| Compound | Space group | Method | Bulk modulus [GPa] |
|---|---|---|---|
| V2Tc8Mn6Ru8AlSi7 | Fm-3m | DFT (r2SCAN) | 258 |
| IrP2 | P21/c | r2SCAN+rVV10 | 213 |